Simulation summary

Sc$_3$BPb in Pm-3m was studied in LDA, where its electronic density of states near the Fermi level (within about 0.2 eV) equals 0.280 states/eV per atom.
Ti$_3$MoSi$_3$Ge in Pmm2 (+1.6% biaxial strain in the (100) plane) was studied in WC, where its electronic density of states near the Fermi level (within about 0.2 eV) equals 0.615 states/eV per atom.
Ce$_2$Pt$_2$CdPb in Cm (+3% biaxial strain in the (001) plane) was studied in PBE (remark: doubtful: the average over energy may be far from the value at the Fermi level itself, and can even change the other way), where its electronic density of states near the Fermi level (within about 0.2 eV) equals 2.299 states/eV per atom and its spin polarization around the Fermi energy equals 68.25 %.
HfC in Fm-3m (on the lattice of TiC) was studied in PBEsol, where its electronic density of states near the Fermi level (within about 0.2 eV) equals 0.124 states/eV per atom.
ZrN in P6$_3$/mmc (-3% uniaxial strain along [1-100], other dimensions held) was studied in r2SCAN, where its electronic density of states near the Fermi level (within about 0.2 eV) equals 0.266 states/eV per atom, its energy difference ΔE with respect to the unstrained lattice equals 18.33 meV/atom and its σ (uniaxial, tension positive) equals -16.25 GPa.
Within MS2, HfTaNbC$_3$ in P3m1 is found to have an electronic density of states near the Fermi level (within about 0.2 eV) of 0.260 states/eV per atom.
Within PBE, ordered Mg$_{0.25}$Zn$_{0.75}$Se in Pm-3m (remark: doubtful) is found to have an electronic density of states near the Fermi level (within about 0.2 eV) of 0.226 states/eV per atom.
LaTiNSe$_2$ in I2$_1$2$_1$2$_1$ was studied in PBE (remark: doubtful), where its electronic density of states near the Fermi level (within about 0.2 eV) equals 0.213 states/eV per atom.